Computed values

B8CoMn (P2/m), under biaxial strain of +3% in the (001) plane / PBEsol / net magnetic moment μ: 0.07 Bohr magnetons per atom
chromium oxybromide, freestanding sheet, both in-plane lattice constants changed by +3% / PBEsol / net magnetic moment μ: 1.00 Bohr magnetons per atom
AlBiFe2O6 (R3), under biaxial strain of -0.8% in the (0001) plane / PBE / net magnetic moment μ: 0.00 Bohr magnetons per atom
KZnFeF6 (Imma) / PBE+U / net magnetic moment μ: 0.00 Bohr magnetons per atom
Ca2ZrVO6 (P4/mmm) / HSE06 (remark: doubtful) / net magnetic moment μ: 0.10 Bohr magnetons per atom
vanadium diselenide, freestanding sheet, both in-plane lattice constants changed by +1.5% / HSE06 (remark: not the ground state) / net magnetic moment μ: 0.35 Bohr magnetons per atom
Fe2CoNiB2 (Fmm2), +2.25% biaxial strain in the (001) plane, other dimensions held / RPBE / net magnetic moment μ: 0.80 Bohr magnetons per atom
CoF4Li (P21/c) / PBE+U / net magnetic moment μ: 0.00 Bohr magnetons per atom
antiperovskite Mn3NPd / LDA (remark: not the ground state) / net magnetic moment μ: 1.37 Bohr magnetons per atom
CoOTeZn (P3m1) / PBEsol / net magnetic moment μ: 0.60 Bohr magnetons per atom
Cu3MgO4 (P-43m), P = 8 GPa / MS2 / net magnetic moment μ: 0.37 Bohr magnetons per atom
FeTe4Ti (P2/m), under biaxial strain of -1% in the (100) plane / rVV10 / net magnetic moment μ: 0.00 Bohr magnetons per atom
EuHfKNbO6 (F-43m) / LAK / net magnetic moment μ: 0.70 Bohr magnetons per atom
La2CrNiO6 (R-3) / PBEsol / net magnetic moment μ: 0.40 Bohr magnetons per atom
Co2Ni3Tb (Cmmm), under biaxial strain of -1% in the (100) plane / PBEsol / net magnetic moment μ: 1.60 Bohr magnetons per atom
CoMgO2 (Pmn21), under biaxial strain of -1% in the (010) plane / AM05 / net magnetic moment μ: 0.75 Bohr magnetons per atom